Calculated properties

- Cu4SeS3 [Pmn21]: r²SCAN maximum ρλ over the transport axes 13.2 ×10⁻¹⁶ Ω m²
- CoSi [P2$_{1}$/c]: r²SCAN maximum ρλ over the transport axes 141 ×10⁻¹⁶ Ω m²
- CsCuRu$_{2}$O$_{8}$ [R$\bar{3}$]: r2SCAN+U maximum ρλ over the transport axes 323 ×10⁻¹⁶ Ω m², spin polarisation of the current 100 %
- Y$_{3}$CTe$_{2}$ [C2/c]: r2SCAN+rVV10 maximum ρλ over the transport axes 50.2 ×10⁻¹⁶ Ω m²
- Mg$_{2}$PdCu$_{2}$ [R$\bar{3}$m]: r²SCAN maximum ρλ over the transport axes 14.9 ×10⁻¹⁶ Ω m²
- Zr$_{2}$Co$_{3}$Pt$_{3}$ [Pmmm]: r²SCAN maximum ρλ over the transport axes 44.8 ×10⁻¹⁶ Ω m², spin polarisation of the current -25 %
- Ta$_{4}$Ru$_{5}$Zn [P4/mmm]: r²SCAN maximum ρλ over the transport axes 143 ×10⁻¹⁶ Ω m², spin polarisation of the current 13 %
- La$_{2}$Rh$_{2}$Au [P4/mbm]: r²SCAN maximum ρλ over the transport axes 18.8 ×10⁻¹⁶ Ω m²
- LaPd$_{6}$Si$_{4}$ [P$\bar{6}$m2]: r²SCAN maximum ρλ over the transport axes 24.4 ×10⁻¹⁶ Ω m²
- HfNi$_{5}$B$_{2}$ [Immm]: r²SCAN maximum ρλ over the transport axes 20.8 ×10⁻¹⁶ Ω m²
- Ag$_{5}$Ga$_{3}$ [Pmm2]: r²SCAN maximum ρλ over the transport axes 12.9 ×10⁻¹⁶ Ω m²
- Ca$_{5}$Ge$_{5}$Si$_{2}$ [C2/m]: r²SCAN maximum ρλ over the transport axes 52.7 ×10⁻¹⁶ Ω m²